We ran r²SCAN on neutral antisite Ir on the Sc sublattice (IrSc) in ScFeIrRh (space group F-43m) (32-atom cell, chemical potentials of the pure elements) and found that its defect formation enthalpy ΔH_f is 2.77 eV.

When a neutral In vacancy (site 3 of 4) in In4Al3P5Sb2 (space group Cm) (42-atom cell, from the pure elements) is calculated with SevenNet-l3i5 (machine-learned potential), the defect formation enthalpy ΔH_f is 1.48 eV.

When a neutral Se vacancy (site 1 of 2) in Hg3Zn5S6Se2 (space group P3m1) (48-atom cell, from the pure elements) is calculated with vdW-DF3-opt2 (remark: doubtful: it includes the strain energy of another functional's geometry), the defect formation enthalpy ΔH_f is 0.29 eV.

We ran HSE06 on a neutral Se vacancy (site 5 of 7) in Zn8SSe7 (space group R3m) (48-atom cell, from the pure elements) and found that its defect formation enthalpy ΔH_f is 3.86 eV.